| compound | symmetry | theory | m*_DOS (electrons, G0W0) [m₀] |
|---|---|---|---|
| ordered Ba0.5Sr0.5ZrO3 | No. 65 | G0W0@r2SCAN, with spin-orbit coupling where it matters, at 300 K | 0.67 |